{"compound": "V_O defect in the interface region of Al₂O₃ on Ge(001)", "system": "1.4 Å into the amorphous Al2O3 from interface 1, the upper (001) face of Ge against Al2O3, at a site bonded to 1 Al + 1 Ge, Fermi level at the VBM of Ge, against O2 molecules", "method": "r²SCAN", "remark": "one site in one model; includes a wider rearrangement of the stack; not checked against measurements", "defect formation energy in charge state 0 [eV]": 2.55}
{"compound": "Ge (Fd-3m) with Si on 0.463% of the Ge sites (2.0×10²⁰ cm⁻³)", "system": "periodic array of neutral dopants, at the undoped r2SCAN lattice", "method": "r²SCAN", "average relative change in lattice parameter for an unconstrained cell [%]": -0.022, "(Δa/a)/N_dopant [Å³]": -1.07}
{"compound": "amorphous In-Ga-Zn oxide (In:Ga:Zn = 2:3:1)", "system": "O atom (bonded to 2 In and 1 Ga at 1.80 to 2.18 Å), defect-free, quenched sample 1", "method": "r²SCAN", "remark": "such values missed their lab check; a learned potential made the glass", "NQCC C_Q for ¹⁷O [MHz]": 4.12, "quadrupolar asymmetry parameter η_Q": 0.37}
{"compound": "OH-covered m-HfO₂(001) with 7.6 nm⁻² bridge-bonded OH, after one-for-one F-for-OH exchange of 7.6 OH nm⁻²", "system": "lateral cell area of 1.05 nm²", "method": "RPBE//r2SCAN+rVV10", "vacuum level offset between the modified and unmodified surfaces (modified minus unmodified), referenced to the bulk-like region of the slab [eV]": 0.84}
{"compound": "hydrogenated a-Si containing 10 atomic percent hydrogen (represented by H₁₂Si₁₀₈)", "system": "one Ne atom, bottleneck in one amorphous cell, ringed by 11 Si atoms, centred 1.47 Å from the closest atom of the unperturbed matrix, shortest contact d(Ne–H) = 2.11 Å", "method": "transition-state theory on r2SCAN+rVV10", "remark": "not checked against measurements; a learned potential made the glass; the top is approximate, as no saddle converged; uncertain by an order of magnitude or more; a real film may be far more permeable", "log10 permeability coefficient (mol m⁻¹ s⁻¹ Pa⁻¹) for that cell at 25 °C, dilute gas": -37.6, "log10 permeability coefficient (mol m⁻¹ s⁻¹ Pa⁻¹) for that cell at 200 °C, dilute gas": -28.8, "log10 permeability coefficient (mol m⁻¹ s⁻¹ Pa⁻¹) for that cell at 400 °C, dilute gas": -24.4}
{"compound": "short-circuited TiN(111)/wz-Zn₀.₆₇Mg₀.₃₃O(0001)/TiN(111) heterostructure with each electrode terminated by its N plane", "system": "8 cation layers thick, ordered alloy with zigzag minority-cation chains, rock-salt TiN strained to match the film, abrupt single-domain model, interface with the polarization pointing away from it", "method": "r2SCAN+rVV10", "remark": "not checked against measurements; the electrode is strained by up to 6.1%; an electrode reconstructed", "interlayer spacing between the last cation layer of the film and the first electrode layer [Å]": 3.07, "electrode rumpling (first atomic layer) [Å]": 0.41, "QTAIM charge per unit area on the closer half of the electrode [e/nm²]": 3.29, "average Bader charge of the film's outermost O atoms [e]": -1.36, "maximum protrusion of film oxygen beyond the film's outermost cations [Å]": 0.65}
{"compound": "e + HfCl₃(OSiH₃) → SiH₃O + HfCl₃+ + 2e (dissociative ionization, gas phase)", "method": "r2SCAN-D4//ωB97X-D3(BJ)", "remark": "not checked against measurements", "thermochemical onset at 0 K [eV]": 13.70}
{"compound": "gallium arsenide", "system": "Ni at the Ga position (Ni_Ga), spin-polarized, total moment 3 μB at charge state 0 and 2 μB at charge state -1", "method": "r²SCAN", "remark": "such barriers missed their lab check, and real ones can be far lower", "nonradiative electron capture barrier in the Marcus approximation, charge state 0 before capture [eV]": 0.72, "classical hole-capture energy barrier from the crossing of the configuration-coordinate curves, initial charge -1 [eV]": 0.05, "ΔE_b for h⁺ capture (Marcus), initial charge state -1 [eV]": 0.04}
{"compound": "amorphous Si3N4 with 4.3 NH2 and 4.3 NH per nm²", "system": "reaction [C4H10N]H* + Ru(EtCp)2 → [C4H10N]Ru(EtCp)* + EtCpH (Ru(EtCp)2 = bis(ethylcyclopentadienyl)ruthenium) at a full inhibitor layer of butylamine (bound by BuNH2 → C4H11N*; 1.7 per nm²), less one molecule per cell,, 1.16 nm² cell, gas at 10 Pa", "method": "transition-state theory on optB88-vdW//r2SCAN+rVV10", "remark": "not checked against measurements; from a constrained structure, not a true saddle; its edge-sharing tetrahedra may be unusually reactive; one patch of a glass that a learned potential made; the final products' energy is unknown; the slab has a lower form; with estimated vibrations", "log10 of the net turnover frequency in s⁻¹ at 150 °C, neglecting competing reactions": -43.8, "log10 of the net turnover frequency in s⁻¹ at 250 °C, neglecting competing reactions": -35.3, "log10 of the net turnover frequency in s⁻¹ at 350 °C, neglecting competing reactions": -29.9}
{"compound": "fragmentation of Ti(CH₃C(CH₂)CH₃)(CH₃)Cl₂ into Ti(CH₃)Cl₂ and CH₃C(CH₂)CH₃ (all adsorbed) on the aluminum-terminated (110) facet of Al₃Ti", "method": "rev-vdW-DF2", "remark": "this method missed its lab check; the saddle is mainly another motion than the bond's breaking", "forward barrier E_a,fwd, referenced to the adsorbed reactant [eV]": 0.74}
{"compound": "Zn-doped tetragonal (P42/nmc) ZrO₂ with Zn on 3.12% of cation sites and compensating vacancies on 1.56% of O sites", "system": "film constrained in plane to the (111) net of the polar phase, biaxially strained by -2%, own lowest-energy orientation, alloy modeled by one Zr₃₁ZnO₆₃ SQS", "method": "r²SCAN", "remark": "not checked against measurements", "shortest axis of the pseudocubic unit cell [Å]": 5.085, "pseudocubic lattice parameter b_pc, with a_pc ≤ b_pc ≤ c_pc [Å]": 5.089, "longest cell edge in the pseudocubic setting [Å]": 5.233}
{"compound": "hydroxylated bixbyite In₂O₃(111), with 3.4 bridging OH per nm², after replacing 3.4 OH per nm² by Br", "system": "reaction OH(surface) + 1/2 Br2(g) → Br(surface) + 1/2 O2(g) + 1/2 H2(g), lateral cell area of 1.78 nm²", "method": "r2SCAN+rVV10", "remark": "not checked against measurements", "average ΔE of reaction over the coverage range from zero to the present coverage [eV]": 1.10}
{"compound": "a-InGaO (In:Ga = 1:1)", "system": "In atom (bonded to 5 O at 2.06 to 2.22 Å), sample 1, generated by quenching, no defect introduced", "method": "LAK on r2SCAN geometries", "remark": "such values missed their lab check, which had only other elements; a learned potential made the glass", "¹¹⁵In NMR quadrupolar coupling parameter C_Q [MHz]": 80}
{"compound": "HfO₂:Al (Pca2₁, 6.25% cation-site substitution, 1.56% of O sites vacant for charge balance)", "system": "(111) film, +2% biaxial strain, one Hf₃₀Al₂O₆₃ SQS", "method": "r2SCAN+rVV10", "effective coordination number around Al": 5.1, "average bond length l_av of Al [Å]": 1.913, "effective coordination number around Hf": 6.5, "average bond length l_av of Hf [Å]": 2.125, "effective coordination number around O": 3.3, "average bond length l_av of O [Å]": 2.112}
{"compound": "freestanding (001)-oriented Hf₀.₅Zr₀.₅O₂ thin film 6 cation layers thick, cut from the ferroelectric orthorhombic Pca2_1 phase", "system": "H₂O coverage of 4 per 26 Å² on each side, polar axis along [001], Hf and Zr on alternating planes, faces identified by the as-cut polarization", "method": "PBEsol on r2SCAN+rVV10 geometries", "remark": "not checked against measurements; the film left that phase as it relaxed, and what it became depends on the search; some molecules are loosely bound and turn easily; sensitive to the arrangement of H", "vacuum level difference between the polar faces (positive minus negative) [eV]": 0.01}
{"compound": "diamond cubic Si", "space_group": "Fd-3m", "system": "Ge on Si's site next to interstitial Fe, charge +1, spin 3/2, about Cs symmetry, nucleus: Si with 3 Si at 2.35 Å and 1 Ge at 2.39 Å, 4.62 Å from the atom with the most spin", "method": "PBEsol on HSE06 geometries", "site spin magnetisation (Voronoi-cell integration) [electrons]": 0.010}